Q: What does PBEsol on HSE06 geometries give for rhodium at the indium position in bixbyite diindium trioxide (charge +1, spin 1/2, on the In site with 6 O at a mean 2.18 Å, about Ci symmetry, nucleus: In with 6 O at 2.11 to 2.29 Å, 3.34 Å from the atom with the most spin, mean of 2 alike) (remark: the isotropic part lacks core polarization)?
A: The ¹¹⁵In isotropic hyperfine constant is 112 MHz and the anisotropic ¹¹⁵In hyperfine interaction constant b (A∥ = a + 2b) is 7.36 MHz.

Task: estimate the PBEsol on HSE06 geometries result for In on Si's site next to Te on Si's site in diamond cubic Si (Fd-3m) (charge 0, spin 1/2, about C3v symmetry, nucleus: In with 3 Si at 2.50 Å and 1 Te at 2.85 Å, part of the defect, 4.35 Å from the atom with the most spin) (remark: the cell is far too small for this state; the isotropic part lacks core polarization).
Answer: ¹¹⁵In isotropic hyperfine constant 34.5 MHz and anisotropic ¹¹⁵In hyperfine interaction constant b (A∥ = a + 2b) 4.40 MHz

Task: estimate the DFT-HSE06 result for indium at the gallium position neighboring magnesium at the gallium position in beta-gallium sesquioxide (charge 0, spin 1/2, on the Ga site with 6 O at a mean 2.00 Å and the Ga site with 6 O at a mean 2.00 Å, about C1 symmetry, nucleus: In with 6 O at 2.08 to 2.20 Å, part of the defect, 4.8 Å from the atom with the most spin) (remark: the isotropic part lacks core polarization).
Answer: ¹¹⁵In isotropic hyperfine constant -6.45 MHz and anisotropic ¹¹⁵In hyperfine interaction constant b (A∥ = a + 2b) 0.40 MHz

Q: What does PBEsol on HSE06 geometries give for In on Hf's site next to Sc on Hf's site in monoclinic HfO2 (P21/c) (charge -1, spin 1/2, about C1 symmetry, nucleus: In with 7 O at 2.10 to 2.40 Å, part of the defect, 2.4 Å from the atom with the most spin) (remark: a lower, rearranged state exists; the isotropic part lacks core polarization)?
A: The ¹¹⁵In isotropic hyperfine constant is -93.0 MHz and the anisotropic ¹¹⁵In hyperfine interaction constant b (A∥ = a + 2b) is 3.42 MHz.